Relaxed structures from a DFT study of the reaction N-H* + ZrCp(NMe2)3 → N-Zr(C5H5)(NMe2)2* + HNMe2 (first ligand exchange) on α-cristobalite SiO2(101) with 4.9 NH2 per nm²

They can include metastable forms, forms that only their symmetry keeps from distorting, and reference structures, such as a clean host or a free molecule. Many lattices were held, and may come from another functional. Learned potentials proposed many of the starting structures, and made any amorphous part.

A slab (24 H, 8 N, 56 O and 32 Si atoms), relaxed in r2SCAN+rVV10 with the first 40 atoms held:
120
Lattice="12.8567 0 0 -2.0524 12.6918 0 0 0 27.5" pbc="T T F"
H 7.08 2.814 6
H 3.353 5.987 6
H -0.375 9.16 6
H 8.755 12.333 6
H 1.73 0.184 6.474
H 10.859 3.357 6.474
H 7.132 6.53 6.474
H 3.405 9.703 6.474
O 5.86 1.102 7.332
O 2.133 4.275 7.332
O 11.262 7.448 7.332
O 7.535 10.621 7.332
Si 6.589 2.542 7.355
Si 2.862 5.715 7.355
Si -0.866 8.888 7.355
Si 8.264 12.061 7.355
Si 2.254 0.294 7.843
O 9.266 0.518 7.774
Si 11.383 3.467 7.843
O 5.539 3.691 7.774
Si 7.656 6.64 7.843
O 1.812 6.864 7.774
Si 3.929 9.813 7.843
O 10.942 10.037 7.774
O 0 2.816 7.898
O 9.129 5.989 7.898
O 5.402 9.162 7.898
O 1.675 12.335 7.898
Si 5.232 0.017 8.345
O 2.383 1.84 8.29
Si 1.505 3.19 8.345
O 11.512 5.013 8.29
Si 10.634 6.363 8.345
O 7.785 8.186 8.29
Si 6.907 9.536 8.345
O 4.058 11.358 8.29
O 7.806 2.577 8.414
O 4.078 5.75 8.414
O 0.351 8.923 8.414
O 9.48 12.096 8.414
Si 9.103 1.719 8.853
O 10.409 2.672 8.868
Si 5.376 4.892 8.853
O 6.681 5.846 8.868
Si 1.649 8.066 8.852
O 2.955 9.019 8.868
Si 10.778 11.238 8.853
O -0.773 12.192 8.868
O 5.269 0.655 9.823
O 1.541 3.828 9.824
O 10.669 7.001 9.824
O 6.941 10.175 9.823
O 8.896 1.152 10.353
O 5.17 4.327 10.353
O 1.442 7.498 10.352
O 10.572 10.671 10.352
Si 4.663 0.424 11.295
O 0.156 2.178 11.327
Si 0.936 3.597 11.297
O 9.287 5.352 11.329
Si 10.066 6.771 11.297
O 5.562 8.523 11.327
Si 6.338 9.944 11.296
O 1.833 11.697 11.323
O 3.639 1.626 11.632
O -0.086 4.799 11.637
O 9.042 7.972 11.638
O 5.313 11.143 11.638
Si 9.463 1.324 11.859
Si 5.735 4.498 11.861
Si 2.009 7.671 11.858
Si -1.718 10.843 11.859
O 10.937 0.68 11.981
O 7.21 3.855 11.982
O 3.483 7.027 11.978
O -0.244 10.2 11.98
O 9.575 2.878 12.298
O 5.845 6.051 12.302
O 2.121 9.225 12.296
O -1.606 12.398 12.296
O 5.86 0.45 12.38
Si 12.457 1.086 12.386
O 2.133 3.619 12.383
Si 8.731 4.26 12.387
O 11.264 6.796 12.381
Si 5.003 7.433 12.386
O 7.536 9.971 12.38
Si 1.277 10.606 12.384
Si 3.439 2.747 12.792
Si -0.288 5.924 12.793
Si 8.84 9.098 12.794
Si 5.112 12.27 12.794
O 8.471 0.537 12.873
O 4.744 3.708 12.873
O 1.018 6.884 12.873
O 10.147 10.056 12.873
N -0.185 1.743 13.948
N 5.214 8.094 13.947
N 1.495 11.266 13.944
N 8.949 4.914 13.95
H -0.367 2.737 14.073
H 8.759 5.907 14.079
H 5.03 9.088 14.069
H 1.309 12.26 14.068
N 3.183 1.993 14.3
N -0.542 5.175 14.305
N 8.58 8.352 14.305
N 4.853 11.524 14.306
H 2.205 1.89 14.559
H 11.337 5.067 14.559
H 7.602 8.243 14.556
H 3.874 11.42 14.559
H 12.3 1.225 14.733
H 8.587 4.39 14.735
H 4.843 7.577 14.733
H 1.131 10.748 14.732
H 3.745 2.275 15.089
H 0.013 5.472 15.094
H 9.132 8.648 15.096
H 5.409 11.816 15.095

A slab (9 C, 40 H, 10 N, 56 O, 32 Si and 1 Zr atoms), relaxed in r2SCAN+rVV10 with the first 40 atoms held:
148
Lattice="12.8567 0 0 -2.0524 12.6918 0 0 0 27.5" pbc="T T F"
H 7.08 2.814 6
H 3.353 5.987 6
H -0.375 9.16 6
H 8.755 12.333 6
H 1.73 0.184 6.474
H 10.859 3.357 6.474
H 7.132 6.53 6.474
H 3.405 9.703 6.474
O 5.86 1.102 7.332
O 2.133 4.275 7.332
O 11.262 7.448 7.332
O 7.535 10.621 7.332
Si 6.589 2.542 7.355
Si 2.862 5.715 7.355
Si -0.866 8.888 7.355
Si 8.264 12.061 7.355
Si 2.254 0.295 7.843
O 9.267 0.518 7.773
Si 11.383 3.467 7.843
O 5.539 3.691 7.773
Si 7.656 6.64 7.843
O 1.812 6.864 7.773
Si 3.929 9.813 7.843
O 10.941 10.037 7.773
O 0 2.816 7.898
O 9.129 5.989 7.898
O 5.402 9.162 7.898
O 1.675 12.335 7.898
Si 5.232 0.017 8.345
O 2.383 1.84 8.29
Si 1.505 3.19 8.345
O 11.512 5.013 8.29
Si 10.634 6.363 8.345
O 7.785 8.186 8.29
Si 6.907 9.536 8.345
O 4.058 11.358 8.29
O 7.806 2.577 8.414
O 4.078 5.75 8.414
O 0.351 8.923 8.414
O 9.481 12.096 8.414
Si 9.103 1.719 8.853
O 10.409 2.673 8.868
Si 5.376 4.893 8.851
O 6.682 5.845 8.868
Si 1.65 8.067 8.853
O 2.956 9.019 8.868
Si 10.778 11.238 8.852
O -0.773 12.191 8.868
O 5.283 0.656 9.821
O 1.545 3.818 9.829
O 10.655 7.008 9.82
O 6.938 10.171 9.825
O 8.899 1.149 10.353
O 5.163 4.329 10.351
O 1.449 7.507 10.356
O 10.565 10.673 10.353
Si 4.667 0.41 11.284
O 0.151 2.17 11.33
Si 0.934 3.589 11.3
O 9.316 5.337 11.34
Si 10.075 6.767 11.301
O 5.576 8.507 11.336
Si 6.341 9.934 11.3
O 1.844 11.679 11.296
O 3.636 1.609 11.611
O -0.082 4.794 11.634
O 5.308 11.125 11.647
O 9.027 7.945 11.662
Si 9.458 1.315 11.863
Si 5.73 4.488 11.858
Si 2.004 7.673 11.867
Si -1.721 10.841 11.858
O 10.932 0.673 11.995
O 7.209 3.852 11.965
O 3.481 7.034 11.996
O -0.245 10.202 11.967
O 9.565 2.866 12.309
O 5.832 6.035 12.321
O 2.109 9.224 12.323
O -1.614 12.392 12.307
O 5.854 0.436 12.381
Si 12.454 1.083 12.394
O 2.129 3.595 12.392
Si 8.727 4.251 12.385
O 11.289 6.822 12.36
Si 5.004 7.427 12.399
O 7.546 9.97 12.378
Si 1.274 10.614 12.377
Si 3.437 2.72 12.78
Si -0.294 5.909 12.807
Si 8.843 9.089 12.8
Si 5.105 12.256 12.798
O 8.464 0.524 12.872
O 4.746 3.678 12.862
O 1.02 6.87 12.87
O 10.152 10.044 12.874
N 1.478 11.32 13.918
N -0.184 1.743 13.955
N 8.916 4.901 13.954
N 5.226 8.093 13.958
H 1.291 12.319 14.004
H -0.329 2.743 14.082
H 8.793 5.905 14.069
H 5.048 9.09 14.074
N 3.19 1.952 14.282
H 11.317 4.839 14.314
N -0.583 5.204 14.316
N 8.593 8.356 14.327
N 4.843 11.518 14.313
H -0.323 8.913 14.369
H 7.607 8.201 14.532
H 2.228 1.911 14.603
H 3.863 11.419 14.567
H 12.305 1.234 14.747
H 8.483 4.413 14.726
H 4.837 7.587 14.744
H 1.103 10.832 14.72
H 2.275 5.968 14.785
H 3.837 2.109 15.039
H 3.228 4.507 15.059
H 9.043 8.794 15.12
H 5.401 11.809 15.101
H 11.342 7.951 15.222
H 2.111 8.841 15.249
C -0.61 8.555 15.37
C 2.806 5.39 15.556
H 3.646 6.014 15.909
N 0.441 7.773 15.989
H -0.887 9.434 15.98
Zr 0.069 5.769 16.235
C 1.645 8.537 16.203
H 10.63 3.475 16.261
H 9.795 6.017 16.456
N 1.928 5.029 16.66
H 2.379 7.949 16.762
H 1.448 9.456 16.782
C 10.991 4.205 16.974
C 10.55 5.549 17.075
H 3.015 3.311 17.232
C 2.621 4.251 17.653
C 12.012 4.006 17.925
H -0.289 3.091 18.078
H 3.483 4.8 18.065
C 11.297 6.178 18.1
H 11.203 7.208 18.417
H 1.957 3.997 18.482
C -0.644 5.228 18.615
H 0.08 5.408 19.399

A slab (9 C, 40 H, 10 N, 56 O, 32 Si and 1 Zr atoms), relaxed in r2SCAN+rVV10 with the first 40 atoms held:
148
Lattice="12.8567 0 0 -2.0524 12.6918 0 0 0 27.5" pbc="T T F"
H 7.08 2.814 6
H 3.353 5.987 6
H -0.375 9.16 6
H 8.755 12.333 6
H 1.73 0.184 6.474
H 10.859 3.357 6.474
H 7.132 6.53 6.474
H 3.405 9.703 6.474
O 5.86 1.102 7.332
O 2.133 4.275 7.332
O 11.262 7.448 7.332
O 7.535 10.621 7.332
Si 6.589 2.542 7.355
Si 2.862 5.715 7.355
Si -0.866 8.888 7.355
Si 8.264 12.061 7.355
Si 2.254 0.295 7.843
O 9.267 0.518 7.773
Si 11.383 3.467 7.843
O 5.539 3.691 7.773
Si 7.656 6.64 7.843
O 1.812 6.864 7.773
Si 3.929 9.813 7.843
O 10.941 10.037 7.773
O 0 2.816 7.898
O 9.129 5.989 7.898
O 5.402 9.162 7.898
O 1.675 12.335 7.898
Si 5.232 0.017 8.345
O 2.383 1.84 8.29
Si 1.505 3.19 8.345
O 11.512 5.013 8.29
Si 10.634 6.363 8.345
O 7.785 8.186 8.29
Si 6.907 9.536 8.345
O 4.058 11.358 8.29
O 7.806 2.577 8.414
O 4.078 5.75 8.414
O 0.351 8.923 8.414
O 9.481 12.096 8.414
Si 9.104 1.719 8.852
O 10.409 2.673 8.868
Si 5.376 4.892 8.851
O 6.681 5.846 8.868
Si 1.65 8.066 8.852
O 2.955 9.02 8.867
Si 10.779 11.238 8.854
O -0.773 12.193 8.867
O 5.27 0.649 9.826
O 1.532 3.827 9.826
O 10.658 7.01 9.817
O 6.941 10.183 9.819
O 8.901 1.151 10.353
O 5.168 4.321 10.35
O 1.455 7.499 10.353
O 10.581 10.676 10.358
Si 4.659 0.425 11.296
O 0.156 2.187 11.345
Si 0.931 3.61 11.304
Si 10.07 6.789 11.297
O 5.557 8.53 11.311
Si 6.332 9.952 11.289
O 1.816 11.705 11.336
O 9.308 5.36 11.352
O 3.64 1.636 11.618
O 9.027 7.978 11.629
O 5.303 11.15 11.628
O -0.088 4.809 11.653
Si 9.459 1.326 11.862
Si 5.738 4.497 11.855
Si 2.008 7.676 11.863
Si -1.723 10.847 11.871
O 10.933 0.684 11.997
O 7.214 3.858 11.976
O 3.487 7.04 12.004
O -0.251 10.203 12.014
O 9.572 2.88 12.3
O 5.848 6.052 12.287
O 2.12 9.231 12.299
O -1.612 12.402 12.31
O 5.852 0.45 12.385
Si 12.454 1.091 12.397
O 2.137 3.627 12.383
Si 8.731 4.264 12.393
O 11.285 6.851 12.353
Si 5.017 7.44 12.38
O 7.53 9.985 12.371
Si 1.275 10.61 12.4
Si 3.442 2.751 12.783
Si -0.303 5.938 12.815
Si 8.827 9.1 12.786
Si 5.106 12.269 12.791
O 8.463 0.539 12.872
O 4.747 3.711 12.873
O 1.014 6.895 12.872
O 10.131 10.063 12.878
N 5.284 8.093 13.935
N -0.186 1.748 13.965
N 8.931 4.901 13.964
N 1.515 11.258 13.962
H -0.36 2.744 14.081
H 8.826 5.906 14.095
H 5.092 9.085 14.075
H 1.327 12.25 14.097
N 3.189 1.983 14.287
H 11.292 4.889 14.33
N -0.608 5.261 14.333
N 8.562 8.335 14.291
N 4.858 11.51 14.299
H 3.158 5.848 14.367
H 2.212 1.85 14.535
H 7.573 8.182 14.482
H 3.879 11.394 14.549
H 12.278 1.239 14.746
H 8.512 4.408 14.74
H 4.954 7.565 14.732
H 1.172 10.727 14.752
H 0.007 8.134 14.917
H 3.742 2.261 15.083
H 9.021 8.719 15.105
H 11.215 8.737 15.066
H 5.403 11.817 15.091
H 2.329 4.545 15.196
H 2.789 8.251 15.268
C 2.829 5.508 15.361
C -0.728 8.52 15.638
H 3.726 5.318 15.978
N 1.93 6.457 15.985
H -0.334 9.476 16.022
H 10.956 3.236 16.248
C 2.542 7.743 16.216
Zr 0.005 5.83 16.261
H 0.728 2.781 16.557
N -0.957 7.58 16.728
H 3.479 7.651 16.795
H 1.869 8.391 16.783
C 11.597 3.701 16.985
C 0.131 3.468 17.144
H 9.996 8.34 17.246
C 10.98 8.118 17.695
C 11.212 4.682 17.92
H 10.219 5.099 18.029
H 11.354 9.063 18.122
C 0.599 4.299 18.19
H 1.618 4.359 18.547
H 10.82 7.418 18.516
C -0.495 5.062 18.658
H -0.457 5.806 19.442

A slab (9 C, 40 H, 10 N, 56 O, 32 Si and 1 Zr atoms), relaxed in r2SCAN+rVV10 with the first 40 atoms held:
148
Lattice="12.8567 0 0 -2.0524 12.6918 0 0 0 27.5" pbc="T T F"
H 7.08 2.814 6
H 3.353 5.987 6
H -0.375 9.16 6
H 8.755 12.333 6
H 1.73 0.184 6.474
H 10.859 3.357 6.474
H 7.132 6.53 6.474
H 3.405 9.703 6.474
O 5.86 1.102 7.332
O 2.133 4.275 7.332
O 11.262 7.448 7.332
O 7.535 10.621 7.332
Si 6.589 2.542 7.355
Si 2.862 5.715 7.355
Si -0.866 8.888 7.355
Si 8.264 12.061 7.355
Si 2.254 0.295 7.843
O 9.267 0.518 7.773
Si 11.383 3.467 7.843
O 5.539 3.691 7.773
Si 7.656 6.64 7.843
O 1.812 6.864 7.773
Si 3.929 9.813 7.843
O 10.941 10.037 7.773
O 0 2.816 7.898
O 9.129 5.989 7.898
O 5.402 9.162 7.898
O 1.675 12.335 7.898
Si 5.232 0.017 8.345
O 2.383 1.84 8.29
Si 1.505 3.19 8.345
O 11.512 5.013 8.29
Si 10.634 6.363 8.345
O 7.785 8.186 8.29
Si 6.907 9.536 8.345
O 4.058 11.358 8.29
O 7.806 2.577 8.414
O 4.078 5.75 8.414
O 0.351 8.923 8.414
O 9.481 12.096 8.414
Si 9.103 1.719 8.853
O 10.409 2.673 8.868
Si 5.377 4.893 8.852
O 6.682 5.846 8.868
Si 1.65 8.067 8.852
O 2.956 9.019 8.868
Si 10.778 11.238 8.852
O -0.772 12.191 8.868
O 5.266 0.646 9.827
O 1.549 3.824 9.825
O 10.653 7.011 9.818
O 6.942 10.175 9.824
O 8.895 1.15 10.352
O 5.175 4.327 10.354
O 1.446 7.507 10.355
O 10.573 10.671 10.353
Si 4.666 0.408 11.301
O 0.17 2.161 11.317
Si 0.94 3.585 11.295
O 9.32 5.337 11.341
Si 10.074 6.769 11.299
O 5.574 8.509 11.322
Si 6.342 9.935 11.296
O 1.848 11.673 11.338
O 3.636 1.604 11.641
O -0.092 4.778 11.628
O 5.309 11.126 11.644
O 9.026 7.946 11.661
Si 9.465 1.313 11.858
Si 5.741 4.49 11.861
Si 2.007 7.663 11.864
Si -1.716 10.838 11.859
O 10.941 0.67 11.971
O 7.221 3.859 11.982
O 3.487 7.031 11.988
O -0.244 10.19 11.981
O 9.575 2.863 12.308
O 5.84 6.04 12.317
O 11.297 6.827 12.35
O 2.104 9.208 12.343
O -1.607 12.389 12.307
O 5.866 0.442 12.383
Si 12.46 1.079 12.38
O 2.136 3.608 12.384
Si 8.743 4.251 12.394
Si 5.01 7.43 12.391
O 7.543 9.968 12.377
Si 1.271 10.6 12.407
Si 3.44 2.733 12.795
Si -0.298 5.897 12.795
Si 8.841 9.09 12.799
Si 5.115 12.256 12.797
O 8.478 0.517 12.872
O 4.753 3.685 12.865
O 1.028 6.847 12.866
O 10.152 10.042 12.871
N -0.195 1.751 13.938
N 5.233 8.101 13.945
H -0.376 2.748 14.048
N 8.962 4.9 13.958
N 1.463 11.274 13.962
H 8.824 5.899 14.095
H 5.059 9.097 14.067
H 1.289 12.273 14.064
N 3.185 1.993 14.31
N -0.569 5.219 14.316
N 8.609 8.365 14.33
N 4.855 11.512 14.311
H 11.303 4.935 14.384
H -1.026 8.361 14.514
H 2.214 1.947 14.605
H 7.629 8.21 14.556
H 3.876 11.411 14.567
H 12.285 1.244 14.727
H 8.594 4.388 14.749
H 2.71 6.097 14.682
H 4.88 7.587 14.742
H 1.063 10.775 14.747
H 1.608 8.449 15.042
H 3.793 2.229 15.079
H 9.084 8.798 15.11
H 5.409 11.811 15.099
H 3.73 4.751 15.174
C -0.57 8.248 15.49
C 3.114 5.578 15.56
C 0.821 8.3 15.772
H 3.793 6.272 16.093
Zr 0.163 5.895 16.165
H -0.053 3.338 16.39
N 2.056 5.105 16.425
H 11.075 3.041 16.65
C -1.244 7.986 16.703
H 10.546 7.846 16.819
C 11.98 3.472 17.109
H 3.131 3.477 17.238
C 1 8.091 17.161
N 11.804 4.876 17.445
C 2.573 4.375 17.555
C -0.273 7.883 17.734
H 1.948 8.058 17.682
H 12.235 2.871 17.996
H 9.796 4.667 18.056
H 1.761 4.049 18.212
H 3.268 4.984 18.16
C 10.759 5.064 18.418
H 10.622 6.124 18.638
H -0.47 7.674 18.777
H 10.986 4.545 19.362

A slab (9 C, 40 H, 10 N, 56 O, 32 Si and 1 Zr atoms), relaxed in r2SCAN+rVV10 with the first 40 atoms held:
148
Lattice="12.8567 0 0 -2.0524 12.6918 0 0 0 27.5" pbc="T T F"
H 7.08 2.814 6
H 3.353 5.987 6
H -0.375 9.16 6
H 8.755 12.333 6
H 1.73 0.184 6.474
H 10.859 3.357 6.474
H 7.132 6.53 6.474
H 3.405 9.703 6.474
O 5.86 1.102 7.332
O 2.133 4.275 7.332
O 11.262 7.448 7.332
O 7.535 10.621 7.332
Si 6.589 2.542 7.355
Si 2.862 5.715 7.355
Si -0.866 8.888 7.355
Si 8.264 12.061 7.355
Si 2.254 0.294 7.843
O 9.266 0.518 7.774
Si 11.383 3.467 7.843
O 5.539 3.691 7.774
Si 7.656 6.64 7.843
O 1.812 6.864 7.774
Si 3.929 9.813 7.843
O 10.942 10.037 7.774
O 0 2.816 7.898
O 9.129 5.989 7.898
O 5.402 9.162 7.898
O 1.675 12.335 7.898
Si 5.232 0.017 8.345
O 2.383 1.84 8.29
Si 1.505 3.19 8.345
O 11.512 5.013 8.29
Si 10.634 6.363 8.345
O 7.785 8.186 8.29
Si 6.907 9.536 8.345
O 4.058 11.358 8.29
O 7.806 2.577 8.414
O 4.078 5.75 8.414
O 0.351 8.923 8.414
O 9.48 12.096 8.414
Si 9.103 1.719 8.853
O 10.409 2.672 8.868
Si 5.377 4.893 8.852
O 6.682 5.847 8.868
Si 1.65 8.067 8.852
O 2.956 9.019 8.869
Si 10.778 11.238 8.853
O -0.772 12.192 8.869
O 5.266 0.646 9.828
O 1.547 3.826 9.825
O 10.655 7.011 9.819
O 6.944 10.175 9.824
O 8.894 1.149 10.352
O 5.173 4.326 10.353
O 1.445 7.507 10.355
O 10.572 10.671 10.353
Si 4.667 0.404 11.302
O 0.175 2.155 11.315
Si 0.942 3.581 11.296
O 9.323 5.333 11.338
Si 10.077 6.766 11.299
O 5.578 8.505 11.317
Si 6.344 9.931 11.296
O 1.852 11.668 11.336
O 3.635 1.597 11.645
O -0.095 4.769 11.636
O 5.31 11.121 11.647
O 9.028 7.94 11.664
Si 9.466 1.31 11.858
Si 5.742 4.488 11.86
Si 2.008 7.66 11.863
Si -1.715 10.835 11.86
O 10.942 0.668 11.967
O 7.222 3.857 11.976
O 3.488 7.03 11.984
O -0.243 10.189 11.979
O 9.575 2.86 12.31
O 5.84 6.037 12.318
O 2.103 9.203 12.347
O -1.607 12.385 12.311
O 5.868 0.437 12.384
Si 12.46 1.076 12.379
O 2.139 3.606 12.383
Si 8.744 4.249 12.392
O 11.298 6.822 12.352
Si 5.012 7.428 12.388
O 7.544 9.963 12.378
Si 1.272 10.597 12.407
Si 3.441 2.73 12.796
Si -0.297 5.892 12.8
Si 8.843 9.086 12.801
Si 5.117 12.252 12.799
O 8.481 0.513 12.871
O 4.757 3.68 12.863
O 1.032 6.84 12.865
O 10.155 10.037 12.871
N -0.197 1.753 13.936
N 5.234 8.103 13.94
H -0.382 2.748 14.043
N 8.959 4.899 13.955
N 1.464 11.274 13.961
H 8.818 5.898 14.09
H 5.06 9.1 14.059
H 1.291 12.273 14.064
N 3.187 1.995 14.314
N -0.565 5.222 14.325
N 8.611 8.365 14.333
N 4.858 11.512 14.314
H 11.306 4.941 14.398
H -1.043 8.355 14.542
H 2.215 1.951 14.607
H 7.631 8.214 14.564
H 3.88 11.415 14.574
H 12.279 1.246 14.724
H 8.588 4.388 14.745
H 2.739 6.105 14.653
H 4.879 7.592 14.737
H 1.067 10.775 14.748
H 1.603 8.447 15.008
H 3.79 2.243 15.083
H 3.769 4.766 15.144
H 9.096 8.787 15.112
H 5.419 11.804 15.1
C 3.148 5.589 15.53
C -0.564 8.243 15.507
C 0.834 8.297 15.756
H 3.823 6.288 16.063
Zr 0.193 5.893 16.167
H -0.024 3.336 16.386
N 2.094 5.111 16.397
H 11.117 3.031 16.712
C -1.207 7.981 16.736
H 10.586 7.842 16.879
C 12.037 3.467 17.136
C 1.046 8.089 17.141
H 3.189 3.503 17.224
C 2.619 4.397 17.534
N 11.865 4.872 17.475
H 2.006 8.057 17.638
C -0.213 7.879 17.744
H 12.327 2.87 18.014
H 3.308 5.019 18.134
H 1.812 4.066 18.194
H 9.881 4.655 18.157
C 10.854 5.056 18.484
H 10.722 6.115 18.708
H -0.384 7.671 18.792
H 11.117 4.538 19.419

A slab (9 C, 40 H, 10 N, 56 O, 32 Si and 1 Zr atoms), relaxed in r2SCAN+rVV10 with the first 40 atoms held:
148
Lattice="12.8567 0 0 -2.0524 12.6918 0 0 0 27.5" pbc="T T F"
H 7.08 2.814 6
H 3.353 5.987 6
H -0.375 9.16 6
H 8.755 12.333 6
H 1.73 0.184 6.474
H 10.859 3.357 6.474
H 7.132 6.53 6.474
H 3.405 9.703 6.474
O 5.86 1.102 7.332
O 2.133 4.275 7.332
O 11.262 7.448 7.332
O 7.535 10.621 7.332
Si 6.589 2.542 7.355
Si 2.862 5.715 7.355
Si -0.866 8.888 7.355
Si 8.264 12.061 7.355
Si 2.254 0.294 7.843
O 9.266 0.518 7.774
Si 11.383 3.467 7.843
O 5.539 3.691 7.774
Si 7.656 6.64 7.843
O 1.812 6.864 7.774
Si 3.929 9.813 7.843
O 10.942 10.037 7.774
O 0 2.816 7.898
O 9.129 5.989 7.898
O 5.402 9.162 7.898
O 1.675 12.335 7.898
Si 5.232 0.017 8.345
O 2.383 1.84 8.29
Si 1.505 3.19 8.345
O 11.512 5.013 8.29
Si 10.634 6.363 8.345
O 7.785 8.186 8.29
Si 6.907 9.536 8.345
O 4.058 11.358 8.29
O 7.806 2.577 8.414
O 4.078 5.75 8.414
O 0.351 8.923 8.414
O 9.48 12.096 8.414
Si 9.104 1.718 8.853
O 10.408 2.674 8.869
Si 5.375 4.893 8.85
O 6.682 5.845 8.87
Si 1.65 8.066 8.85
O 2.956 9.019 8.868
Si 10.779 11.238 8.852
O -0.773 12.193 8.868
O 5.281 0.651 9.824
O 1.518 3.83 9.83
O 10.651 7.018 9.813
O 6.955 10.161 9.831
O 5.154 4.329 10.348
O 1.448 7.494 10.347
O 8.905 1.141 10.35
O 10.579 10.668 10.351
Si 4.684 0.392 11.296
O 0.194 2.133 11.325
Si 0.947 3.567 11.314
O 9.346 5.334 11.346
Si 10.092 6.772 11.299
O 5.606 8.495 11.344
Si 6.364 9.925 11.309
O 1.874 11.653 11.31
O 3.649 1.58 11.642
O 5.329 11.116 11.645
O -0.103 4.721 11.729
O 9.045 7.937 11.687
Si 5.748 4.474 11.844
Si 2.03 7.643 11.848
Si 9.48 1.296 11.855
O 7.232 3.84 11.906
O 3.512 7.012 11.95
Si -1.696 10.82 11.855
O 10.957 0.657 11.972
O -0.218 10.182 11.959
O 9.592 2.851 12.297
O 5.862 6.018 12.322
O 11.333 6.842 12.324
O 2.127 9.188 12.324
O -1.592 12.366 12.317
O 5.881 0.424 12.383
Si 12.477 1.056 12.388
O 2.166 3.592 12.378
Si 8.742 4.226 12.358
Si 5.025 7.406 12.391
O 7.559 9.967 12.4
Si 1.301 10.585 12.386
Si 3.464 2.713 12.793
Si -0.284 5.911 12.83
Si 8.853 9.089 12.824
Si 5.129 12.242 12.803
O 8.492 0.508 12.871
O 4.782 3.662 12.861
O 1.065 6.82 12.853
O 10.187 10.011 12.864
N -0.172 1.721 13.949
N 8.894 4.851 13.946
N 1.509 11.263 13.935
N 5.213 8.057 13.958
H 1.329 12.259 14.048
H -0.355 2.711 14.083
H 8.557 5.8 14.077
H -0.564 8.649 14.074
H 5.028 9.05 14.093
N 3.221 1.977 14.31
N 4.87 11.5 14.313
H 11.298 4.934 14.382
N -0.621 5.357 14.392
N 8.555 8.482 14.382
H 2.251 1.894 14.598
H 7.599 8.205 14.58
H 3.896 11.415 14.591
H 12.344 1.196 14.743
H 8.549 4.268 14.698
H 1.138 10.749 14.725
H 4.877 7.526 14.75
H 9.236 7.917 14.867
H 1.886 8.051 15.015
H 3.814 2.242 15.081
C -0.277 8.585 15.115
H 5.466 11.732 15.093
H 2.141 5.016 15.44
C 1.014 8.273 15.617
C -1.132 8.784 16.219
H 10.678 9.052 16.162
Zr -0.377 6.295 16.26
C 2.256 4.847 16.518
H 2.557 3.794 16.643
H 11.371 3.981 16.837
H 9.612 4.21 16.802
H 3.097 5.47 16.876
C 0.955 8.299 17.033
N 1.025 5.127 17.224
C 10.536 4.512 17.318
N 10.735 5.953 17.275
H 8.686 6.448 17.39
C -0.375 8.598 17.405
H 1.775 8.091 17.707
C 9.642 6.652 17.902
H 9.807 7.73 17.885
H 10.479 4.141 18.354
H -0.75 8.668 18.417
C 1.135 4.883 18.641
H 1.391 3.831 18.851
H 9.513 6.342 18.952
H 0.188 5.102 19.144
H 1.919 5.503 19.113
